Simulation summary

near-interfacial O_i defect in an a-HfO₂/a-Al₂O₃ stack, d = 1.5 Å from interface 1 into a-Al₂O₃, bonding: 2 O (q = +2), 2 Al + 1 Hf (q = -2)
functional: TASK
remark: one site in one model; one charge is only metastable; the glass itself may hold the carrier; the same calculation in HSE06 missed its lab check
(+2/0) charge transition level above the VBM of amorphous HfO₂: -0.85 eV
(+1/0) charge transition level above the VBM of amorphous HfO₂: -0.69 eV